DFT results

MgV5Ru6 (space group Immm), (001) surface, 6.3 Å film by r2SCAN+rVV10 → work function 4.99 eV
Al$_{4}$Ru$_{5}$W (space group P4/mmm, #123), (110) face, slab thickness = 8.4 Å by HSE06 → work function 4.80 eV